{"compound": "polar orthorhombic HfO2", "space_group": "Pca21", "system": "C_O-C_O, charge -1, spin 1/2, on the O site with 4 Hf at a mean 2.18 Å and the O site with 4 Hf at a mean 2.18 Å, about C1 symmetry, nucleus: Hf with 6 O at 2.05 to 2.27 Å and 1 C at 2.33 Å, 3.56 Å from the atom with the most spin", "method": "HSE06", "remark": "hardly checked against measurements for such a metal; the electron may be partly the host's own; the orbital term is left out, and may be large; the isotropic part lacks core polarization", "¹⁷⁷Hf HFC principal value A_ii (lowest in magnitude) [MHz]": 70.8, "¹⁷⁷Hf HFC principal value A_ii (second largest in magnitude) [MHz]": 73.5, "hafnium-177 hyperfine interaction tensor eigenvalue farthest from zero [MHz]": 84.6}
{"compound": "HfSiO4", "space_group": "I41/amd", "system": "B on Si's site next to N on O's site, charge -1, spin 1/2, about Cs symmetry, nucleus: Hf with 7 O at 2.12 to 2.30 Å and 1 N at 2.18 Å, 2.18 Å from the atom with the most spin", "method": "HSE06", "remark": "the isotropic part lacks core polarization", "¹⁷⁷Hf HFC principal value A_ii (lowest in magnitude) [MHz]": -23.1, "¹⁷⁷Hf HFC principal value A_ii (second largest in magnitude) [MHz]": -26.0, "hafnium-177 hyperfine interaction tensor eigenvalue farthest from zero [MHz]": -28.1}
{"compound": "ordered Hf0.5Zr0.5O2", "space_group": "Pc", "system": "Mg_Hf-C_O, polar orthorhombic phase, Hf and Zr in alternate (001) planes, charge +1, spin 1/2, on the O site with 2 Hf and 1 Zr at a mean 2.11 Å, about C1 symmetry, nucleus: Hf with 6 O at 2.10 to 2.27 Å and 1 C at 2.26 Å, 2.26 Å from the atom with the most spin", "method": "HSE06", "remark": "this charge is never the stable one; the isotropic part lacks core polarization", "¹⁷⁷Hf HFC principal value A_ii (lowest in magnitude) [MHz]": -3.22, "¹⁷⁷Hf HFC principal value A_ii (second largest in magnitude) [MHz]": -15.3, "hafnium-177 hyperfine interaction tensor eigenvalue farthest from zero [MHz]": -16.0}